First-principles data

| Formula | Symmetry | Case | Method | Result |
|---|---|---|---|---|
| Föppl-structure LiO | - | +0.8% isotropic strain within the (0001) plane | PET-OMat-S (machine-learned potential) | E_strain 0.727 meV atom⁻¹; mean in-plane stress σ∥ (positive = tensile) 1.721 GPa |
| NbAlO₄ | Pnc2 | under uniaxial strain of +1.6% in the [100] direction | LDA | E_strain 2.413 meV atom⁻¹; σ (uniaxial, tension positive) 4.931 GPa |
| Cu₂BaS₂ | I4₁/amd | (001) biaxial strain, ε∥ = -3%, ε⊥ = 0 | PET-OMAD-S (machine-learned potential) | E_strain 12.08 meV atom⁻¹; mean in-plane stress σ∥ (positive = tensile) -2.887 GPa |
| SiTe₂ | Ibam | +1.5% isotropic strain within the (001) plane | r²SCAN+D3(BJ) | E_strain 1.128 meV atom⁻¹; mean in-plane stress σ∥ (positive = tensile) 0.329 GPa |
| 2H-SnS₂ | P3̄m1 | +4.5% shear deformation between [112̄0] and [11̄00] | r²SCAN+D3(BJ) | E_strain 7.308 meV atom⁻¹; τ_shear 2.263 GPa |
| HgZnS₂ | Pmn2₁ | +1.5% isotropic strain within the (001) plane | r²SCAN | E_strain 3.459 meV atom⁻¹; mean in-plane stress σ∥ (positive = tensile) 1.617 GPa |
| Cd₄Mg₂TeSSe₄ | C2/m | -0.75% isotropic strain within the (001) plane | SevenNet-l3i5 (machine-learned potential) | E_strain 0.814 meV atom⁻¹; mean in-plane stress σ∥ (positive = tensile) -0.751 GPa |
| LiScC | F-43m | +2% uniaxial strain along [111] | r²SCAN | E_strain 1.754 meV atom⁻¹; σ (uniaxial, tension positive) 2.348 GPa |